1. ZnGa2GeO6 (space group R3, rhombohedral): r2SCAN meta-GGA formation energy -1.9 eV per atom
2. Cr2AlGe3 (space group C2, monoclinic): r2SCAN meta-GGA shear modulus 70 GPa, Young's modulus 160 GPa
3. Rb4Hf4Ge3O16 (space group R3m, rhombohedral): r²SCANh electronic permittivity 2.48, lowest optical vibration at Γ 26 cm⁻¹, highest vibration at Γ, with the longitudinal shift 857 cm⁻¹
4. SnWMo2O8 (space group Cm): r2SCAN meta-GGA density 7.61 g/cm³, energy above competing phases 22 meV/atom, cohesive energy 5.81 eV/atom
5. TiWO5 (space group P-1, triclinic): HSE06 hybrid DFT calculated least direct gap 3.88 eV, calculated band gap with spin-orbit coupling 3.76 eV, density 6.60 g/cm³, energy above competing phases 55 meV/atom
6. MgNb3O8 (space group P1, triclinic): HSE06 hybrid DFT calculated least direct gap 1.15 eV
7. Ca2TiGeO6 (space group R3, rhombohedral), (11-20) surface plane: r2SCAN meta-GGA surface energy 1.0 J/m²
8. Rh2InP (space group Pmmn), spin-orbit: if heavy: r2SCAN meta-GGA resistivity at 300 K of a square wire 8 nm wide in r2SCAN, with any correction for spin-orbit coupling 23.4 μΩ cm
9. BaZrO(TeO3)2 (space group Ama2): r²SCAN+rVV10 density 5.84 g/cm³, cohesive energy 5.30 eV/atom
10. Ti5Si3 (space group I4/mcm), spin-orbit: if heavy: r²SCAN with the coupling to phonons Sommerfeld coefficient γ in r2SCAN, with any correction for spin-orbit coupling 14.02 mJ/(mol K²)
11. Ir2TiAl (space group I4/mmm, tetragonal): r2SCAN meta-GGA formation energy -1.1 eV per atom
12. bismuth(III) oxide (Bi2O3) (space group Pa-3, cubic): HSE06 hybrid DFT calculated least direct gap 3.78 eV; vs experimental value: Bi2O3 (β, tetragonal, P-421c): band gap = 2.58 eV